tetragonal Rb2TeI6 (space group P4/mnc) was studied in r2SCAN+rVV10 shifted to the HSE06 gap, where its refractive index in the long-wavelength limit equals 2.53, its high-frequency relative permittivity equals 6.38, its refractive index at 589 nm equals 3.13, its birefringence in the long-wavelength limit equals 0.069, its birefringence at a wavelength of 589 nm equals 0.180 and its photon energy at which the direct absorption coefficient reaches 1 μm⁻¹ equals 2.32 eV.
KAgZnSe2 (space group Cmme) was studied in r2SCAN+rVV10 shifted to the HSE06 gap, where its refractive index in the long-wavelength limit equals 2.33, its high-frequency relative permittivity equals 5.45, its refractive index at 589 nm equals 2.49, its birefringence in the long-wavelength limit equals 0.082, its birefringence at a wavelength of 589 nm equals 0.100 and its photon energy at which the direct absorption coefficient reaches 1 μm⁻¹ equals 3.00 eV.
Within DFT (r2SCAN), CaEu4F10 (space group Immm) is found to have a calculated band gap E_g of 0.17 eV.
Ni2AuAl (space group Pmmn) was studied in DFT (r2SCAN), where its 400–700 nm absorption cross section per volume of a sphere in water in the small-particle limit equals 19 μm²/μm³ and its 700–1350 nm absorption cross section per volume of a sphere in water in the small-particle limit equals 5.7 μm²/μm³.
Within r2SCAN+rVV10, YbBrCl2 (space group C2/m) is found to have a chlorine 3p band centre (filled states only, valence band top at zero) of -1.74 eV.
Within DFT (r2SCAN), TaCrMn (space group Imma) is found to have a size of the Cr NMR quadrupolar coupling C_Q of 4.63 MHz, a highest NQR transition frequency for Cr of 2.47 MHz, an electric field gradient V_zz at Mn of 1.91 ×10²¹ V/m², a Mn-site field-gradient asymmetry parameter of 0.89, a size of the Mn NMR quadrupolar coupling C_Q of 15.2 MHz and a highest NQR transition frequency for Mn of 4.11 MHz.
PuCu2 (space group Imma) was studied in DFT (r2SCAN) (remark: metallic, and in good metals electrons carry most of the heat), where its Pugh ratio (K/G) equals 2.83, its longitudinal sound velocity equals 3.25 km s⁻¹, its speed of sound (transverse waves) equals 1.59 km s⁻¹, its Debye sound velocity v_D equals 1.79 km s⁻¹, its Debye temperature T_D equals 204 K and its amorphous limit of the lattice thermal conductivity equals 0.53 W/mK.
Within DFT (r2SCAN), SrPd3Al5 (space group Cmcm) is found to have an ε′(633 nm) of -11 and an optical dielectric constant (imaginary part, 633 nm) of 11.
HfTi2Mo (space group Immm) was studied in DFT (r2SCAN), where its average interband contribution to Im(ε) in the 800–2500 nm range equals 40.
NbSeSBr2 (space group P-1) was studied in r2SCAN+rVV10, where its valence-band hole effective mass at an angle of 3° to c equals 1.2 m0, its hole effective mass m_h* at 23° from [100] equals 4.5 m0 and its effective mass of holes at 8° to the ac-plane normal equals 7.5 m0.
EuNb2V2O11 (space group R-3m) was studied in DFT (r2SCAN), where its saturation magnetic polarisation J_s equals 0.34 T and its spin polarization at the Fermi level equals 76 %.
Y3Ru4Ga4 (space group Immm) was studied in DFT (r2SCAN), where its cell volume per atom equals 18.5 Å^3/atom.
Mg2Ir2B (space group Cmmm) was studied in DFT (r2SCAN) (remark: elastically unstable), where its elastic modulus c44 equals -27.0 GPa, its elastic modulus c55 equals 95.6 GPa and its elastic modulus c66 equals 12.8 GPa.
Within DFT (r2SCAN), Sc11Ag4Al9 (space group Cmmm) is found to have a mean Bader basin volume V_Bader of Sc of 12.4 Å3, a mean Bader basin volume V_Bader of Ag of 25.9 Å3 and a mean Bader basin volume V_Bader of Al of 25.1 Å3.
Within DFT (r2SCAN), NiRuAl2 (space group P4/mmm) is found to have a 400–700 nm absorption cross section per volume of a sphere in water in the small-particle limit of 18 μm²/μm³ and a 700–1350 nm absorption cross section per volume of a sphere in water in the small-particle limit of 5.9 μm²/μm³.
Within r2SCAN+rVV10, BiInTe3 (space group P21/m) is found to have a 5s-projected electron count per Te site in the occupied bands of 1.8, a tellurium 5s band centre (filled states only, valence band top at zero) of -10.75 eV, a 5p-projected electron count per Te site in the occupied bands of 4.3 and a tellurium 5p band centre (filled states only, valence band top at zero) of -2.19 eV.